HSE06 + transition-state theory with r²SCAN prefactors predicts that hydrogen interstitial (H_i) in a-In-Ga-Zn-O with In:Ga:Zn = 1:3:2 (mean over sites) (remark: a learned potential made the glass; not checked against measurements; in r2SCAN it would probably ionise first at some sites; leaves out hops that are too fast for the theory, which lowers the mean) has a log10 of the lowest-barrier hop's rate per second (charge -1, H moves among the metals, at 400 °C) of 6.8.
DD-PBE0 + transition-state theory with r²SCAN prefactors predicts that hydrogen interstitial (H_i) in a-Al-Sn-Zn-O with Al:Sn:Zn = 1:2:4 (mean over sites) (remark: a learned potential made the glass; not checked against measurements; a larger cell would probably lower r2SCAN's barrier at some sites) has a log10 of the lowest-barrier hop's rate per second (charge -1, from H on metal to a hydroxyl, at 100 °C) of 0.9, a log10 of the lowest-barrier hop's rate per second (charge -1, from H on metal to a hydroxyl, at 250 °C) of 4.4 and a log10 of the lowest-barrier hop's rate per second (charge -1, from H on metal to a hydroxyl, at 400 °C) of 6.3.